Within HSE, AgBi2RhO6 (space group R3, No. 146) is found to have a calculated band gap of 0.94 eV.